Computed values

Q: What does r2SCAN+U give for PdMnAgO₄ (Imma)?
A: The frequency of the highest phonon mode is 599 cm-1, the zone-center wavenumber νLO of the highest longitudinal mode is 594 cm-1, the first moment of the normalized phonon density of states is 339 cm-1, the θD (from mean phonon frequency) is 651 K, the widest phononic band gap is 13 cm-1 and the ZPE is 63.1 meV/atom.

Q: What does DFT-r2SCAN give for Rh₄Cu₃CaO₁₂ (Im3̄) (remark: has imaginary modes; may be too low, without LO-TO splitting)?
A: The frequency of the highest phonon mode is 680 cm-1.

Q: What does DFT-r2SCAN give for NdP₅ (P2₁/m) (remark: may be too low, without LO-TO splitting)?
A: The frequency of the highest phonon mode is 501 cm-1.

Q: What does DFT-r2SCAN give for double perovskite RuEuSr₂O₆?
A: The frequency of the highest phonon mode is 712 cm-1, the first moment of the normalized phonon density of states is 292 cm-1, the θD (from mean phonon frequency) is 560 K, the widest phononic band gap is 92 cm-1, the ZPE is 54.3 meV/atom and the constant-volume specific heat (Cv, 298 K) is 0.393 J/(g K).

Q: What does r2SCAN+rVV10 give for MnBi₃Ag₃Se₈ (R3̄m)?
A: The frequency of the highest phonon mode is 212 cm-1, the first moment of the normalized phonon density of states is 102 cm-1, the θD (from mean phonon frequency) is 197 K, the widest phononic band gap is 22 cm-1, the ZPE is 19.1 meV/atom and the constant-volume specific heat (Cv, 298 K) is 0.223 J/(g K).

Q: What does DFT-r2SCAN give for AlInMgO₄ (P4₁22)?
A: The frequency of the highest phonon mode is 762 cm-1, the zone-center wavenumber νLO of the highest longitudinal mode is 762 cm-1, the first moment of the normalized phonon density of states is 408 cm-1, the θD (from mean phonon frequency) is 783 K, the widest phononic band gap is 0 cm-1 and the ZPE is 75.9 meV/atom.

Q: What does DFT-r2SCAN give for ErRhSn (P-62m)?
A: The frequency of the highest phonon mode is 200 cm-1, the first moment of the normalized phonon density of states is 117 cm-1, the θD (from mean phonon frequency) is 224 K, the widest phononic band gap is 7 cm-1, the ZPE is 21.7 meV/atom and the constant-volume specific heat (Cv, 298 K) is 0.187 J/(g K).

Q: What does DFT-r2SCAN give for In₂PdSr (Cmcm)?
A: The frequency of the highest phonon mode is 161 cm-1, the first moment of the normalized phonon density of states is 102 cm-1, the θD (from mean phonon frequency) is 196 K, the widest phononic band gap is 0 cm-1, the ZPE is 19.0 meV/atom and the constant-volume specific heat (Cv, 298 K) is 0.230 J/(g K).